Simulation summary

α-quartz SiO2(10-10) with 7.6 vicinal silanols per nm², band of the bend of OH bonded to Si (the lower in wavenumber of 2 such; one mode per cell) at the reacting site after the step O-H* + HfCl4 → O-HfCl3* + HCl, 1.3 nm² cell / r2SCAN+rVV10 (remark: not checked against measurements; the product may have lower forms) / absolute IR intensity A per cell (E-field perpendicular to the surface): 5.0 km/mol
bare Si(001)-2×1, band of the Ge-Si stretch of SiH3 bonded to Ge (one mode per cell) at the reacting site after the step SiH4(g) → SiH3* + H* (at neighbouring atoms of two dimers in one row (bare Si and bare Ge)), simulation cell of 2.4 nm² / DFT (PBEsol) (remark: not checked against measurements; the product may have lower forms) / absolute IR intensity A per cell (E-field perpendicular to the surface): 0.0 km/mol
(0001) surface of β-Si3N4 bearing 6.0 NH2 and 6.0 NH per square nanometer, band of the Si-N stretch of NH2 bonded to Si (3 modes per cell) at the reacting site before the step N-H* + Ru(EtCp)(dmpd) → N-Ru(EtCp)* + Hdmpd (dmpd = 2,4-dimethylpentadienyl), simulation cell of 1.5 nm² / DFT (PBEsol) (remark: not checked against measurements) / absolute IR intensity A per cell (E-field perpendicular to the surface): 25 km/mol